DFT results

Formula  Symmetry  Method  Absorption cross section per unit volume of a small sphere in water from 400 to 700 nm [μm²/μm³]  Absorption cross section per unit volume of a small sphere in water from 700 to 1350 nm [μm²/μm³]
TiOsP  P-62m, #189  DFT (r2SCAN)  10  4.1